When Cu2HgSnTe2Se2 in Fmm2 is calculated with r²SCAN+rVV10, the absorption of a small sphere in water (400 to 700 nm) is 10 μm²/μm³ and the absorption of a small sphere in water (700 to 1350 nm) is 4.8 μm²/μm³.